Calculated properties

1. O monovacancy near the interface of Al<sub>2</sub>O<sub>3</sub>-capped, In-terminated InAs(001), 1.1 Å into the amorphous Al2O3 from interface 2, the lower cation-terminated (001) face of InAs against Al2O3, at a site bonded to 2 Al + 1 In: DFT (r2SCAN) (remark: one site in one model; one charge is only metastable; not converged with the cell's size; a lower structure may be missing; the same calculation in HSE06 missed its lab check) ε(+2/+1) − E<sub>VBM</sub>, InAs 0.94 eV, ε(+2/0) − E<sub>VBM</sub>, InAs 0.60 eV
2. an In vacancy near the interface of HfO2 on In-terminated InAs(001), 3.5 Å into the InAs from interface 2, the lower cation-terminated (001) face of InAs against HfO2, at a site bonded to 4 As: hybrid DFT (HSE06) (remark: one site in one model; one charge is only metastable; a nearby site is lower; a lower state of another sort isn't counted; this method missed its lab check) ε(-2/-3) − E<sub>VBM</sub>, InAs 0.50 eV, (-2/-3) charge transition level below the CBM of InAs -0.26 eV, -2/-3 CTL referenced to the VBM of amorphous HfO<sub>2</sub> 2.62 eV, conduction band minimum of amorphous HfO<sub>2</sub> minus the (-2/-3) charge transition level 2.93 eV